Task: estimate the r2SCAN result for Fe2YSi2B in P4/mmm.
Answer: field gradient Vzz (B) 1.42 ×10²¹ V/m², field gradient's asymmetry (B) 0.00, quadrupole coupling size (B) 1.40 MHz and highest NQR line (B) 0.698 MHz

Task: estimate the r2SCAN result for Ru4CaB4 in P42/n.
Answer: field gradient Vzz (Ca) 3.69 ×10²¹ V/m², field gradient's asymmetry (Ca) 0.00, quadrupole coupling size (Ca) 3.64 MHz, highest NQR line (Ca) 0.780 MHz, field gradient Vzz (Ru) 11.6 ×10²¹ V/m² and field gradient's asymmetry (Ru) 0.17

Q: What does r²SCAN+rVV10 give for ScZn2CsBr8 in R-3?
A: The field gradient Vzz (Cs) is 5.13 ×10²¹ V/m², the field gradient's asymmetry (Cs) is 0.00, the quadrupole coupling size (Cs) is 0.426 MHz, the highest NQR line (Cs) is 0.091 MHz, the field gradient Vzz (Zn) is -3.99 ×10²¹ V/m² and the field gradient's asymmetry (Zn) is 0.00.

Q: What does r2SCAN give for AlCr5Se8 in F-43m?
A: The field gradient Vzz (Al) is 0.00 ×10²¹ V/m².

Q: What does r2SCAN give for ZnNiLa in C2/m?
A: The field gradient Vzz (La) is 5.98 ×10²¹ V/m², the field gradient's asymmetry (La) is 0.85, the quadrupole coupling size (La) is 29.8 MHz, the highest NQR line (La) is 5.89 MHz, the field gradient Vzz (Ni) is 6.16 ×10²¹ V/m² and the field gradient's asymmetry (Ni) is 0.51.

Q: What does r2SCAN give for GaBiAg2S4 in Pmn21?
A: The field gradient Vzz (Ag) is 3.71 ×10²¹ V/m², the field gradient's asymmetry (Ag) is 0.91, the field gradient Vzz (Bi) is -13.5 ×10²¹ V/m², the field gradient's asymmetry (Bi) is 0.11, the quadrupole coupling size (Bi) is 137 MHz and the highest NQR line (Bi) is 22.9 MHz.

Task: estimate the r²SCAN+rVV10 result for RbKNaBi in P63mc.
Answer: field gradient Vzz (Bi) 0.41 ×10²¹ V/m², field gradient's asymmetry (Bi) 0.00, quadrupole coupling size (Bi) 4.20 MHz and highest NQR line (Bi) 0.700 MHz

Q: What does r2SCAN give for BeCaB14 in Imma?
A: The field gradient Vzz (Ca) is 3.67 ×10²¹ V/m², the field gradient's asymmetry (Ca) is 0.42, the quadrupole coupling size (Ca) is 3.62 MHz, the highest NQR line (Ca) is 0.762 MHz, the field gradient Vzz (Be) is 0.67 ×10²¹ V/m² and the field gradient's asymmetry (Be) is 0.84.

Task: estimate the r2SCAN result for Pb2AgRb3F9 in P-3m1.
Answer: field gradient Vzz (Ag) 0.24 ×10²¹ V/m², field gradient's asymmetry (Ag) 0.00, field gradient Vzz (Pb) -1.22 ×10²¹ V/m² and field gradient's asymmetry (Pb) 0.00

Q: What does r²SCAN+U give for Cr4MgO8 in R-3m?
A: The field gradient Vzz (Mg) is -0.28 ×10²¹ V/m², the field gradient's asymmetry (Mg) is 0.00, the quadrupole coupling size (Mg) is 1.34 MHz and the highest NQR line (Mg) is 0.401 MHz.

Task: estimate the r2SCAN result for YLa2SrS4 in P2/m.
Answer: field gradient Vzz (Sr) -0.98 ×10²¹ V/m², field gradient's asymmetry (Sr) 0.29, quadrupole coupling size (Sr) 7.26 MHz, highest NQR line (Sr) 1.20 MHz, field gradient Vzz (Y) 0.53 ×10²¹ V/m² and field gradient's asymmetry (Y) 0.56

Q: What does r2SCAN give for Yb4As3 in I-43d?
A: The field gradient Vzz (As) is 6.01 ×10²¹ V/m², the field gradient's asymmetry (As) is 0.03, the quadrupole coupling size (As) is 45.2 MHz and the highest NQR line (As) is 22.6 MHz.

Q: What does r²SCAN+U give for TiCr2CoO6 in R3?
A: The field gradient Vzz (Co) is 9.65 ×10²¹ V/m², the field gradient's asymmetry (Co) is 0.00, the quadrupole coupling size (Co) is 98.0 MHz, the highest NQR line (Co) is 21.0 MHz, the field gradient Vzz (Ti) is 3.11 ×10²¹ V/m² and the field gradient's asymmetry (Ti) is 0.00.

Task: estimate the r2SCAN result for Rb2LiBO3 in C2.
Answer: field gradient Vzz (Li) 0.27 ×10²¹ V/m², field gradient's asymmetry (Li) 0.33, quadrupole coupling size (Li) 0.263 MHz, highest NQR line (Li) 0.134 MHz, field gradient Vzz (B) 2.58 ×10²¹ V/m² and field gradient's asymmetry (B) 0.16

Q: What does r2SCAN give for YbNiC2 in Amm2?
A: The field gradient Vzz (Ni) is 5.15 ×10²¹ V/m², the field gradient's asymmetry (Ni) is 0.01, the quadrupole coupling size (Ni) is 20.2 MHz, the highest NQR line (Ni) is 10.1 MHz, the field gradient Vzz (C) is -3.35 ×10²¹ V/m² and the field gradient's asymmetry (C) is 0.43.

Task: estimate the r²SCAN+U result for PuRbGe2Cl8 in P-1.
Answer: field gradient Vzz (Rb) -4.25 ×10²¹ V/m², field gradient's asymmetry (Rb) 0.30, quadrupole coupling size (Rb) 13.7 MHz, highest NQR line (Rb) 6.96 MHz, field gradient Vzz (Ge) -12.9 ×10²¹ V/m² and field gradient's asymmetry (Ge) 0.51